DFT results

Within r²SCAN, the (110) facet of gallium indium arsenide GaInAs2 (Pmc2_1, No. 26) (3.6-Å-thick slab) is found to have an E_vac − E_CBM of 3.50 eV.

Within r²SCAN, a neutral Sn(Hf) center in Hf-Ni-Sn compound HfNi6Sn (P4/mmm, No. 123) (32 atoms per supercell) is found to have an average nearest-neighbor outward relaxation at the defect site of 0.003 angstrom and a largest host-atom relaxation distance of 0.029 angstrom.

Within r²SCAN+SOC, a Ge(Si) center (9-fold site) in niobium silicide Nb5Si3 (Fmmm, No. 69) (substitution level 1/12) (remark: doubtful: it includes the strain energy of another functional's geometry) is found to have a substitution energy of 0.62 eV.

The (11-20) facet of In1 N2 Sb1 Ti4 (P-6m2, No. 187) (4.7-Å-thick slab) was studied in PBEsol, where its density of states within about 0.2 eV of the Fermi energy equals 0.603 states/eV per atom.

An Y(La) center in potassium lanthanum sulfide KLaS2 (R-3m, No. 166) (substitution level 1/7) was studied in HSE06, where its unit-cell edge length a equals 4.248 angstrom, its unit-cell edge length c equals 22.04 angstrom, its average distance from the dopant site to its 6 nearest neighbors equals 2.793 angstrom and its atomic volume change ΔΩ/Ω_0 equals -1.589 %.

Mg3RuPd2In2Ge (Amm2) was studied in PET-OMat-S (machine-learned potential), where its atomic volume equals 18.1 Å³/atom.

Within PBEsol, the (110) facet of Ta-Mo-Cr compound Ta4MoCr (P4/mmm, No. 123) (4.5-Å-thick slab) is found to have an E_surf of 2.84 J m-2.

Within r²SCAN, a Cu(Sn) center in lead tin sulfide PbSnS2 (R-3m, No. 166) (12.5% Cu-doped) is found to have a computed maximum gap around the Fermi energy of 0.231 eV and a computed highest occupied to lowest unoccupied eigenvalue gap of 0.000 eV. Measurements on undoped PbSnS2 (Pnma) find an optical gap of 1.05 eV.

Within PBEsol, the hafnium zirconium iridium antimonide Hf3ZrIr4Sb4 (P-42m, No. 111) is found to have an elastic stiffness constant C33 of 238.9 GPa, an elastic stiffness constant C44 of 60.54 GPa, a maximum zone-centre phonon frequency ω_max of the modelled cell of 230.8 cm-1, an alloy formation enthalpy from the P-42m parent compounds HfIrSb and ZrIrSb of 13.09 meV per atom, a Poisson's ratio (Voigt–Reuss–Hill average) of 0.318 and an isotropic aggregate V_P of 4.405 km/s.

Within r²SCAN, the (0001) facet of W-Ni compound WNi3 (P6_3/mmc, No. 194) (6.3-Å-thick slab) is found to have a work function of 5.14 eV.

A neutral Vac(I) center (site 1 of 2) in Cl1 Cs2 I5 Nb1 (I4mm, No. 107) (36-atom cell, chemical potentials of the pure elements) was studied in HSE06 (remark: doubtful: it includes the strain energy of another functional's geometry), where its formation energy E_f equals 1.35 eV.

Al4 Ga1 N10 Sc4 Y1 (C2, No. 5) was studied in r²SCAN, where its CBM effective mass equals 0.47 m_e.

A neutral Pt(S) center (site 1 of 4) in a sheet of tin platinum sulfide SnPt3S8 (36 atoms per supercell) was studied in r²SCAN (remark: doubtful), where its ionisation energy equals 6.47 eV.

A W(Fe) center in Fe-Pt compound FePt3 (P4/mmm, No. 123) (substitution level 1/8) was studied in r²SCAN+rVV10, where its density of states within about 0.4 eV of the Fermi energy equals 0.687 states/eV per atom, its spin polarization around the Fermi energy equals -4.77 %, its cell spin magnetic moment equals 5.194 μ_B and its largest on-site spin moment equals 3.618 μ_B.

Within HSE06, the (010) facet of lithium magnesium indium oxide LiMgInO3 (Imm2, No. 44) (6.4-Å-thick slab) is found to have an average nearest-neighbor distance of 2.114 angstrom, a height difference between the highest and lowest nuclei in the film of 4.551 angstrom and a shortest interatomic distance of 2.057 angstrom.

A K(Ba) center in Ba-Ir-Ga compound BaIrGa6 (P4/mmm, No. 123) (substitution level 1/4) was studied in r²SCAN+SOC, where its substitution energy equals 1.70 eV.

Within r²SCAN+rVV10, a Cu(Rh) center in Mg-Zr-Rh compound MgZrRh (Pnma, No. 62) (substitution level 1/8) is found to have a substitution energy of 1.47 eV.

A Bi(Ru) center in barium zirconium ruthenium oxide Ba3ZrRu2O9 (P6_3/mmc, No. 194) (substitution level 1/4) was studied in r²SCAN, where its substitution energy equals 1.54 eV.

A neutral Vac(Pd) center in cesium palladium telluride CsPdTe (C2/m, No. 12) (36 atoms per supercell) was studied in v2-sregTM, where its density of states within about 0.4 eV of the Fermi energy equals 0.431 states/eV per atom.

Within PBE0, a Hf(Zr) center in Cl2 I4 Rb2 Zr1 (C2/m, No. 12) (substitution level 1/4) is found to have a computed maximum gap around the Fermi energy of 3.672 eV and a computed highest occupied to lowest unoccupied eigenvalue gap of 3.672 eV.

The (11-20) facet of Pb1 Se2 Sn2 Te1 (P3m1, No. 156) (6.5-Å-thick slab) was studied in PBEsol, where its ionisation energy equals 4.39 eV.

BeSe (P-3m1) was studied in sX-LDA, where its computed band gap equals 3.46 eV. Measurements on BeSe (F-43m) find a band gap of 4.0 eV.

A neutral Vac(Ta) center (14-fold site) in zirconium tantalum silicide Zr2Ta3Si4 (P2_1/c, No. 14) (36 atoms per supercell) was studied in HSE06, where its density of states within about 0.4 eV of the Fermi energy equals 0.282 states/eV per atom.

I6 Li2 Se1 (R-3, No. 148) was studied in rVV10, where its elastic stiffness constant C13 equals 11.20 GPa, its elastic stiffness constant C33 equals 27.26 GPa, its elastic stiffness constant C44 equals 7.83 GPa and its Poisson's ratio (Voigt–Reuss–Hill average) equals 0.278.

Within r²SCAN, a Rh(Nb) center in cubic perovskite BaNbO3 (substitution level 1/7) is found to have a density of states within about 0.4 eV of the Fermi energy of 0.329 states/eV per atom.

A neutral S(As) center in As1 Ni1 S1 (P2_13, No. 198) (24 atoms per supercell) was studied in PBEsol+DMFT, where its max. long-lived d moment (PM state) equals 0.249 μ_B and its largest unscreened (instantaneous) d-shell local moment equals 1.075 μ_B.

Within r²SCAN+D3(BJ)-ATM, a Ga(Cd) center in Cd1 Cu2 S2 Se2 Si1 (C2, No. 5) (substitution level 1/4) (remark: doubtful) is found to have a cell spin magnetic moment of 0.111 μ_B and a largest on-site spin moment of 0.026 μ_B.

Within optB88-vdW, the (11-20) surface of HgGa4P4Se (R3m) (7.8 Å film) is found to have an E_vac − E_CBM of 4.06 eV.

Within r²SCAN, a neutral Vac(C) center (next to 6 Ti) in titanium chromium carbide Ti3CrC4 (R-3m, No. 166) (32 atoms per supercell) is found to have a density of states within about 0.4 eV of the Fermi energy of 0.364 states/eV per atom, a spin polarization around the Fermi energy of 42.58 %, a cell spin magnetic moment of 6.722 μ_B and a largest on-site spin moment of 1.871 μ_B.

Within optB88-vdW, a Re(Ni) center in L12 Ni3Fe (Pm-3m, No. 221) (substitution level 1/24) is found to have a density of states within about 0.4 eV of the Fermi energy of 0.949 states/eV per atom, a spin polarization around the Fermi energy of -50.79 % and a largest on-site spin moment of 2.783 μ_B.

A neutral H(i) center in lithium iron oxide LiFeO3 (R-3, No. 148) (40-atom cell, chemical potentials of the pure elements) was studied in r²SCAN, where its formation energy E_f equals -1.07 eV.

Within r²SCAN, the (100) facet of zinc antimonide ZnSb2 (P2_1/c, No. 14) (9.8-Å-thick slab) is found to have an ionisation energy of 4.56 eV.